Crystal; Case; Functional; Remark; Isotropic part of the ¹H hyperfine tensor [MHz]; Principal value of A(¹H) with the smallest magnitude [MHz]; ¹H HFCC (intermediate-magnitude principal component) [MHz]; A_max(¹H) (hyperfine principal value of largest magnitude) [MHz]
a-InGaZnO (In:Ga:Zn = 3:2:1); "H atom (neighbours Ga at 1.57 Å (which has 3 O), Zn at 1.95 Å (4 O); nearest O at 2.36 and 2.57 Å) at an O vacancy with one H 3.3 Å away (charge 0; as H on metal; the missing O was bonded to 1 Ga and 3 Zn; the metals nearest to the vacant site are Ga at 1.7 Å, In at 1.9 Å, Zn at 2.2 Å, Ga at 3.3 Å and In at 3.8 Å)"; LAK on r²SCAN geometries; "not checked against measurements; a learned potential made the glass; this form is never the stable one in HSE06"; 5.8; 4.5; 4.8; 8.3
InGaZnO4 quenched into the amorphous state at 270 K ps⁻¹; "H atom (neighbours Zn at 1.69 Å (which has 4 O), In at 1.94 Å (5 O); nearest O at 2.39 and 2.48 Å) at an O vacancy with one H 3.0 Å away (charge 0; as H on metal; the missing O was bonded to 1 In, 1 Ga and 1 Zn; the metals nearest to the vacant site are Zn at 1.7 Å, In at 2.1 Å, Ga at 2.5 Å, Zn at 3.2 Å and Zn at 3.5 Å)"; DFT-r2SCAN; "not checked against measurements; a learned potential made the glass; this form is never the stable one in HSE06"; 10.5; 9.6; 9.7; 12.2